the reaction CH3F* → CH3* + F* on Si-terminated ZrSi2(021) (axes c < a < b) by harmonic transition-state theory on rev-vdW-DF2 (remark: this method missed its lab check on barriers; a structure isn't fully relaxed) => log10 of the rate constant of the forward reaction in s⁻¹ at 200 °C 5.9, log10 of the rate constant of the forward reaction in s⁻¹ at 300 °C 7.2, log10 of the rate constant of the forward reaction in s⁻¹ at 400 °C 8.2, base-10 logarithm of the per-site reverse rate constant in s⁻¹ at 300 °C and unit coverages -15.3, log10 of the reactive uptake coefficient per gas-surface collision at T = 300 °C -5.4
reaction Rh(EtCp)(chd)* + O* → Rh(EtCp)* + cyclo[CH(O)CHCH2CH2CHCH]* on Rh(211) precovered with 7.9 O per nm², 1.78 nm² cell, chd: 1,3-cyclohexadiene by harmonic transition-state theory on rev-vdW-DF2 (remark: this method missed its lab check on clean surfaces' barriers; the layer rearranges into a higher form than its reference, and a lower one may exist; an adsorbate's ring lies on the surface, and has nearly left its metal; the barrier may be too high, as the path starts above the reactants' lowest state; the barrier may be too low, as DFT didn't follow the whole path; DFT didn't follow the whole path; may be too fast, as any rise to the separated fragments isn't counted) => log10 k$_{fwd}$ (s⁻¹ per site, unit coverages) at 200 °C -17.2, log10 k$_{fwd}$ (s⁻¹ per site, unit coverages) at 300 °C -11.9, log10 k$_{fwd}$ (s⁻¹ per site, unit coverages) at 400 °C -8.2
reaction Rh(Cp)* → Rh(cyclo[CCHCHCHCH])* + H* on Al/Rh-terminated RhAl(110) precovered with 3.0 Cl per nm², simulation cell of 1.01 nm² in the surface plane by harmonic transition-state theory on optB88-vdW//rev-vdW-DF2 (remark: the same calculation in rev-vdW-DF2 missed its lab check on clean surfaces' barriers) => log10 of the rate constant of the forward reaction in s⁻¹ at 200 °C -2.2, log10 of the rate constant of the forward reaction in s⁻¹ at 300 °C 0.4, log10 of the rate constant of the forward reaction in s⁻¹ at 400 °C 2.2, base-10 logarithm of the per-site reverse rate constant in s⁻¹ at 300 °C and unit coverages 4.2
the reaction Al(N(CH3)3)* → Al* + N(CH3)3* on Al/Ru-terminated RuAl(110) by harmonic transition-state theory on optB88-vdW//rev-vdW-DF2 (remark: the same calculation in rev-vdW-DF2 missed its lab check on barriers) => log10 of the rate constant of the forward reaction in s⁻¹ at 200 °C 6.1, log10 of the rate constant of the forward reaction in s⁻¹ at 300 °C 7.3, log10 of the rate constant of the forward reaction in s⁻¹ at 400 °C 8.2, base-10 logarithm of the per-site reverse rate constant in s⁻¹ at 300 °C and unit coverages 8.8
the reaction SiICH3* → SiCH3* + I* on Mo/Si-terminated tetragonal MoSi2(110) by harmonic transition-state theory on rev-vdW-DF2 (remark: this method missed its lab check on barriers; the saddle has no imaginary mode on a rigid slab) => log10 of the rate constant of the forward reaction in s⁻¹ at 200 °C 12.4, log10 of the rate constant of the forward reaction in s⁻¹ at 300 °C 12.5, log10 of the rate constant of the forward reaction in s⁻¹ at 400 °C 12.5, base-10 logarithm of the per-site reverse rate constant in s⁻¹ at 300 °C and unit coverages 7.9
reaction Ti(CH3)Cl3* → TiCl3* + CH3* on Si-terminated C54-TiSi2(111) precovered with 8.8 CH3 per nm², simulation cell of 1.36 nm² in the surface plane by harmonic transition-state theory on optB88-vdW//rev-vdW-DF2 (remark: the same calculation in rev-vdW-DF2 missed its lab check on clean surfaces' barriers; the surface itself rearranges; an adsorbed state may be short-lived; it may split as it lands; the layer rearranges into a higher form than its reference, and a lower one may exist; may include a further rebuilding of the surface; only an estimate, as no saddle converged; may be too fast, as any rise to the separated fragments isn't counted) => log10 of the rate constant of the forward reaction in s⁻¹ at 200 °C -15.1, log10 of the rate constant of the forward reaction in s⁻¹ at 300 °C -10.6, log10 of the rate constant of the forward reaction in s⁻¹ at 400 °C -7.4
dissociation of adsorbed SiH$_{3}$N(CH$_{3}$)$_{2}$ into adsorbed SiH$_{2}$N(CH$_{3}$)$_{2}$ and H on the I-covered, Si-terminated NbSi$_{2}$(10$\bar{1}$2) surface (5.2 I nm⁻²), simulation cell of 1.53 nm² in the surface plane by harmonic transition-state theory on optB88-vdW//rev-vdW-DF2 (remark: the same calculation in rev-vdW-DF2 missed its lab check on clean surfaces' barriers; an adsorbed state may be short-lived; the surface itself rearranges; the layer rearranges into a higher form than its reference, and a lower one may exist; no saddle, as the path falls straight to the products; may be too fast, as any rise to the separated fragments isn't counted) => log10 of the rate constant of the forward reaction in s⁻¹ at 200 °C 11.0, log10 of the rate constant of the forward reaction in s⁻¹ at 300 °C 11.4, log10 of the rate constant of the forward reaction in s⁻¹ at 400 °C 11.6
Cu(CH$_{3}$NC(CH$_{2}$)NCH$_{3}$)* → Cu* + CH$_{3}$NC(CH$_{2}$)NCH$_{3}$* on the Al/Cu-terminated θ-CuAl$_{2}$(101) surface by harmonic transition-state theory on optB88-vdW//rev-vdW-DF2 (remark: the same calculation in rev-vdW-DF2 missed its lab check on barriers; the saddle has no imaginary mode on a rigid slab) => log10 of the rate constant of the forward reaction in s⁻¹ at 200 °C 8.2, log10 of the rate constant of the forward reaction in s⁻¹ at 300 °C 9.0, log10 of the rate constant of the forward reaction in s⁻¹ at 400 °C 9.6, base-10 logarithm of the per-site reverse rate constant in s⁻¹ at 300 °C and unit coverages 7.7
ZrBr* → Zr* + Br* on Al-terminated D0₂₃-ZrAl$_{3}$(110) by harmonic transition-state theory on optB88-vdW//rev-vdW-DF2 (remark: the same calculation in rev-vdW-DF2 missed its lab check on barriers) => log10 of the rate constant of the forward reaction in s⁻¹ at 200 °C 0.4, log10 of the rate constant of the forward reaction in s⁻¹ at 300 °C 2.5, log10 of the rate constant of the forward reaction in s⁻¹ at 400 °C 4.0, base-10 logarithm of the per-site reverse rate constant in s⁻¹ at 300 °C and unit coverages 9.2
CO$_{2}$(ads) → CO(ads) + O(ads) on HfSi(210) (Si termination, b < c < a setting) by harmonic transition-state theory on rev-vdW-DF2 (remark: this method missed its lab check on barriers) => log10 of the rate constant of the forward reaction in s⁻¹ at 200 °C 4.0, log10 of the rate constant of the forward reaction in s⁻¹ at 300 °C 5.7, log10 of the rate constant of the forward reaction in s⁻¹ at 400 °C 6.9, base-10 logarithm of the per-site reverse rate constant in s⁻¹ at 300 °C and unit coverages -3.9, log10 of the reactive uptake coefficient per gas-surface collision at T = 300 °C 0.0
elementary step Ta(CH$_{3}$)(NH$_{3}$)Cl$_{2}$(ad) → Ta(CH$_{3}$)Cl$_{2}$(ad) + NH$_{3}$(ad) on ε-TaN(10$\bar{1}$1) terminated by N atoms by harmonic transition-state theory on optB88-vdW//rev-vdW-DF2 (remark: the same calculation in rev-vdW-DF2 missed its lab check on barriers; no saddle was found on the path) => log10 of the rate constant of the forward reaction in s⁻¹ at 200 °C 7.7, log10 of the rate constant of the forward reaction in s⁻¹ at 300 °C 8.7, log10 of the rate constant of the forward reaction in s⁻¹ at 400 °C 9.5, base-10 logarithm of the per-site reverse rate constant in s⁻¹ at 300 °C and unit coverages 2.5
reaction MoCp2* + H* → Mo(Cp)* + CpH* on Si-terminated Mo5Si3(110) by harmonic transition-state theory on optB88-vdW//rev-vdW-DF2 (remark: the same calculation in rev-vdW-DF2 missed its lab check on barriers; the saddle is only one stage's, and another may be higher; the barrier may be far too high, as the path may not begin at the reactant's lowest pose; DFT didn't follow the whole path; the saddle is mainly another motion than the bond's breaking) => log10 k$_{fwd}$ (s⁻¹ per site, unit coverages) at 200 °C -9.5, log10 k$_{fwd}$ (s⁻¹ per site, unit coverages) at 300 °C -5.6, log10 k$_{fwd}$ (s⁻¹ per site, unit coverages) at 400 °C -2.9, base-10 logarithm of the per-site reverse rate constant in s⁻¹ at 300 °C and unit coverages -11.3
dissociation of adsorbed Ni(C$_{2}$H$_{5}$)Cl into Ni(C$_{2}$H$_{4}$)Cl* and H* on Al-terminated NiAl(100) by harmonic transition-state theory on rev-vdW-DF2 (remark: this method missed its lab check on barriers; the barrier may be too low, as DFT didn't follow the whole path) => log10 of the rate constant of the forward reaction in s⁻¹ at 200 °C 10.2, log10 of the rate constant of the forward reaction in s⁻¹ at 300 °C 10.6, log10 of the rate constant of the forward reaction in s⁻¹ at 400 °C 11.0, base-10 logarithm of the per-site reverse rate constant in s⁻¹ at 300 °C and unit coverages 6.9
Me-amd* + SiI$_{3}$* formation from SiI$_{3}$N(C(CH$_{3}$)(NCH$_{3}$))(CH$_{3}$)* on (110)-oriented, Co/Si-terminated CoSi$_{2}$, Me-amd: N,N'-dimethylacetamidinate by harmonic transition-state theory on RPBE//rev-vdW-DF2 (remark: a lower, chelated state may have been missed; the saddle is mainly another motion than the bond's breaking; further bonds break past the saddle; the reactant is unbound in this method, so this means little) => log10 of the rate constant of the forward reaction in s⁻¹ at 200 °C 13.0, log10 of the rate constant of the forward reaction in s⁻¹ at 300 °C 13.1, log10 of the rate constant of the forward reaction in s⁻¹ at 400 °C 13.1
adsorbed Si$_{2}$H$_{6}$ reacting with adsorbed F to give adsorbed SiH$_{3}$SiH$_{2}$ plus adsorbed HF on the Si-terminated (10$\bar{1}$2) surface of TaSi$_{2}$ precovered with 15.7 F per nm², simulation cell of 1.53 nm² in the surface plane by harmonic transition-state theory on optB88-vdW//rev-vdW-DF2 (remark: the same calculation in rev-vdW-DF2 missed its lab check on clean surfaces' barriers; the surface itself rearranges; the layer rearranges into a lower form than its reference; it may split as it lands; the layer rearranges into a higher form than its reference, and a lower one may exist; the layer has a lower arrangement that the search missed; the search may have missed a lower arrangement of the layer; may include a further rebuilding of the surface) => log10 k$_{fwd}$ (s⁻¹ per site, unit coverages) at 200 °C -19.4, log10 k$_{fwd}$ (s⁻¹ per site, unit coverages) at 300 °C -13.7, log10 k$_{fwd}$ (s⁻¹ per site, unit coverages) at 400 °C -9.7
reaction Mo(cyclo[CCHCHCHCH])(Cp)* → Mo(Cp)* + cyclo[CCHCHCHCH]* on Mo(321) by harmonic transition-state theory on r²SCAN+rVV10//rev-vdW-DF2 (remark: the same calculation in rev-vdW-DF2 missed its lab check on barriers; an adsorbate's ring lies on the surface, and has nearly left its metal) => log10 of the rate constant of the forward reaction in s⁻¹ at 200 °C 9.0, log10 of the rate constant of the forward reaction in s⁻¹ at 300 °C 9.7, log10 of the rate constant of the forward reaction in s⁻¹ at 400 °C 10.2